Simulation summary

[HSE06] triclinic CsBi2CdO6 [P-1]: theoretical Eg = 1.70 eV
[r2SCAN] tetragonal CsAuPb4 [I4/mcm]: crystallographic density Dx = 8.27 g/cm³, energy relative to the most stable decomposition products = 66 meV per atom, cohesive energy of the solid = 2.72 eV per atom, N(EF) = 0.43 per eV per atom